Formula & Symmetry & Case & Functional & Remark & Result \\
\hline
fluorinated monoclinic HfO2(-111), with 18.3 F per nm² & - & ligand transfer F* + SnCl2 → Cl* + SnFCl, which hands Cl to a top Hf atom (originally bonded to 5 F and 3 O), 1.31 nm² cell & r²SCAN+rVV10 & the saddle covers only part of the step; the starting site has a lower form; the surface is metastable, as it has a lower form & zero-point correction to the activation barrier (from the adsorbed state) 0.00 eV; zero-point correction to the transition-state energy (relative to the separated reactants) 0.03 eV \\
rutile germanium dioxide & - & Ge-site Mn (Mn_Ge), net magnetization 3 μB (q = 0), 4 μB (q = -1) & HSE06 hybrid DFT & - & transition level above valence band (0/-1) 2.46 eV; transition level below conduction band (0/-1) 1.32 eV \\
hydroxylated (101) face of α-cristobalite SiO2 with 4.9 OH nm⁻² present as single silanols & - & band of the bend of OH bonded to Si (mixed with the Si-O stretch of OH bonded to Si; 2 modes per cell) at the reacting site before the step O-SiMe3* + InMe3 → O-InMe2* + SiMe4 (earlier: SiMe3(NMe2) binds at O-H and loses NMe2 as HNMe2), slab model with a cell area of 1.6 nm² & DFT (PBEsol) & not checked against measurements & infrared intensity (per cell, field normal to the surface) 200 km/mol \\
Cl adsorbed on clean Si(111)-2×2 (adatom and rest-atom structure), 5.2 atoms/nm² & - & in-plane supercell area: 1.53 nm2 & r²SCAN+rVV10 & a rebuilt layer, which a real surface needn't reach; this method missed its lab check on level shifts & shift of the vacuum level from the unmodified surface (against the potential deep in the slab) 0.65 eV \\
α-alumina & R-3c, no. 167 & Al-site Na (Na_Al), spin-1/2 center with charge -1 and roughly C1 symmetry & DD-PBE0 on HSE06 geometries & - & net spin on all the Al atoms -0.02 electrons; net spin on all the Na atoms 0.01 electrons; net spin on all the O atoms 1.00 electrons \\
tetragonal SrTiO3 & I4/mcm & Ni on Ti's site, charge -1, spin 1/2, about C1 symmetry, nucleus: O with 1 Ni at 1.91 Å, 1 Ti at 1.99 Å and 4 Sr at 2.62 to 2.80 Å, 1.91 Å from the atom with the most spin & PBEsol on HSE06 geometries & some of the distortion may be the host's own & isotropic ¹⁷O hyperfine coupling a -13.6 MHz; axial ¹⁷O hyperfine coupling b (A∥ = a + 2b) -1.45 MHz; quadrupole coupling eQVzz/h of ¹⁷O -6.13 MHz; net spin on the atom (in its Voronoi cell) 0.003 electrons \\
CHCCHCHCCH adsorbed on Rh(100) & - & - & RPBE//rev-vdW-DF2 & the same calculation in rev-vdW-DF2 missed its lab check on binding energies & harmonic free energy of adsorption at 10 Pa (200 °C) -3.14 eV; harmonic free energy of adsorption at 10 Pa (300 °C) -2.80 eV; harmonic free energy of adsorption at 10 Pa (400 °C) -2.46 eV \\
CaF2 & Fm-3m & Cd migration by the vacancy mechanism, path: the lowest for long-range travel, on Ca's site, paired with a vacancy of Ca, charge -2 & r2SCAN meta-GGA & a rival form or path lies close; not checked against measurements & migration barrier at a hydrostatic volume change of -1.5% 2.241 eV; migration barrier at a hydrostatic volume change of +1.5% 2.065 eV; migration barrier at -2% biaxial strain in the (001) plane in the most favourable orientation 2.098 eV; migration barrier at +2% biaxial strain in the (001) plane in the most favourable orientation 1.833 eV; migration barrier at -1% strain under uniaxial stress along [110] in the most favourable orientation 2.086 eV; migration barrier at +1% strain under uniaxial stress along [110] in the most favourable orientation 2.094 eV \\